DFT results

compound	symmetry	theory	result
MgTiN₂	#166	r2SCAN+rVV10	mean atomic volume 9.7 Å³/atom
CdAlAsSe	Pca21	a search for surface states (r2SCAN)	calculated total extent of surface states into the band gap 0.00 eV; calculated intrusion of filled surface bands into the bulk gap 0.00 eV; calculated intrusion of empty surface bands into the bulk gap 0.00 eV
Sr₁₆Y₇Bi₈RhO₄₈	#2	r2SCANh	calculated bandgap 2.06 eV
V₂MoOs	#225	r2SCAN	shear elastic modulus 140 GPa; Young's modulus E 360 GPa